Simulation summary

HSE06 (relaxed in HSE06) gives an interstitial O2 molecule in amorphous InGaZnO4 of low density (5.53 g/cm³) (at a site beside a void where it rests at charge 0 as a triplet O2 molecule, with O bonded to no metal, and O bonded to no metal, Fermi level at the conduction band minimum, against O2 gas) (remark: a learned potential made the glass; not checked against measurements, and a related check on crystals missed; without dispersion; one site in one model; includes a lasting rearrangement of the glass) a ΔEf (charge -1) of -0.02 eV and a ΔEf (charge -2) of -0.07 eV.
RPBE//rev-vdW-DF2 gives CH3CNHCH3(ads) on Ru(10-15) (remark: the same calculation in rev-vdW-DF2 missed its lab check) a formation energy referenced to gas-phase CH4, NH3 and H2 of 2.83 eV.
rev-vdW-DF2 gives MoCp(CO) adsorbed on Mo(111) (remark: this method missed its lab check) a formation energy w.r.t. Mo(s) + CH4(g) + H2O(g) + H2(g) of 4.60 eV.